Computed values

Task: estimate the r2SCAN+rVV10 result for polar orthorhombic (Pca21) Hf0.25Zr0.75O2 with uncompensated vacancies on 1.56% of the O sites (stress-free, one quasi-random Zr24Hf8O63 cell, uniform polarization reversal with oxygen crossing the cation planes, through Pbcm).
Answer: mean anion travel with respect to the cation sublattice 0.692 Å and path-averaged effective charge of an anion -2.03 e

Q: What does transition-state theory on optB88-vdW//r2SCAN+rVV10 give for the reaction MoCl5 → MoCl5* (between the inhibitors) at a full inhibitor layer of acetic acid (bound by AcOH + OH* → C2H3O2* + H2O; 5.7 per nm²), less one molecule per cell, on model of the native oxide film on cobalt, wurtzite CoO(0001) with bridging OH at a surface density of 5.7 nm⁻² (1.40 nm² cell, gas at 10 Pa) (remark: not checked against measurements; from a constrained structure, not a true saddle; its electronic state is in doubt; the product can fall back, so it assumes a further step that takes 1 s; the top may be a constrained point on the way into the layer; this method nearly closes the oxide's gap; with estimated vibrations)?
A: The log10 of the net rate per site in s⁻¹ at 250 °C, ignoring competing reactions is 4.1, the log10 of the net rate per site in s⁻¹ at 400 °C, ignoring competing reactions is 1.7 and the log10 of the net rate per site in s⁻¹ at 550 °C, ignoring competing reactions is -1.0.